antiperovskite Na$_3$OCl was studied in DFT-LDA, where its hole effective mass (harmonic mean over directions) equals 1.534 m₀.
NbTaLiNaO$_6$ (R3) was studied in PW91, where its hole effective mass (harmonic mean over directions) equals 2.792 m₀.
SnHfS$_4$ (Imma) was studied in DFT (PBE), where its hole effective mass (harmonic mean over directions) equals 0.338 m₀.
Within r2SCAN+D3(BJ), In4Se3S (Cm) is found to have a hole effective mass (harmonic mean over directions) of 0.263 m₀.
Within DFT-LDA, Li$_3$P (P6/mmm) is found to have a hole effective mass (harmonic mean over directions) of 0.657 m₀.
A two-dimensional crystal of 1T-GeI$_2$ (4L) was studied in rSCAN, where its hole effective mass (harmonic mean over directions) equals 3.006 m₀.
In$_2$SeS (P$\bar{3}$m1) was studied in rSCAN, where its hole effective mass (harmonic mean over directions) equals 0.259 m₀.
A two-dimensional crystal of Sb$_6$STe$_8$ (C2/m) (2L) was studied in DFT-LDA, where its hole effective mass (harmonic mean over directions) equals 0.215 m₀.
AlScO$_3$ (R3c) was studied in DFT (PBE), where its hole effective mass (harmonic mean over directions) equals 1.103 m₀, its Voigt–Reuss–Hill shear modulus equals 98.38 GPa, its aggregate Young's modulus Y (VRH) equals 249.3 GPa, its C11 equals 363.6 GPa, its C12 equals 164.1 GPa and its C13 equals 89.65 GPa. Experimentally, AlScO3 (perovskite, Pnma) has a shear modulus of 140 GPa (isotropic aggregate value).
Within DFT (r2SCAN), PbSn$_2$Cs$_3$Br$_9$ (P$\bar{3}$m1) is found to have a hole effective mass (harmonic mean over directions) of 0.098 m₀ and a ΔH$_{mix}$ relative to CsPbBr$_3$ (Pm$\bar{3}$m) and CsSnBr$_3$ (Pm$\bar{3}$m) of 0.993 meV/atom.
Within DFT-LDA, SrBaF$_4$ (R$\bar{3}$m) (remark: doubtful) is found to have a hole effective mass (harmonic mean over directions) of 3.985 m₀.
Within PBE+D3(BJ), Ga$_2$Al$_4$Tl$_6$S$_3$Se$_9$ (Cm) is found to have a hole effective mass (harmonic mean over directions) of 0.976 m₀ and a ΔH$_{mix}$ relative to Tl$_2$Ga$_2$SSe$_3$ (P3m1) and Tl$_2$Al$_2$SSe$_3$ (P3m1) of -5.634 meV/atom.